First-principles data

At the DFT (r2SCAN) level, a Zn atom (bonded to 4 O and 1 H; to 4 O without the defect; 1.77 Å from the defect) at an O vacancy holding one H (charge +1; as H on metal; the missing O was bonded to 1 In, 1 Ga and 2 Zn; nearest metals Zn at 1.7 Å, Zn at 1.8 Å, Ga at 2.1 Å, In at 3.0 Å and Zn at 3.2 Å) in amorphous phase of InGaZnO4 (3 K/ps quench) (remark: not checked against measurements; a learned potential made the glass; includes a lasting rearrangement of the glass; without the cell's charged background, about 0.2 eV higher per unit of positive charge; with the core hole its sign may differ) shows an initial-state Zn 1s binding energy relative to the average for zinc in the defect-free film of 0.44 eV and a Zn 1s binding energy shift without final-state effects, relative to the same atom in the absence of the defect of 0.47 eV.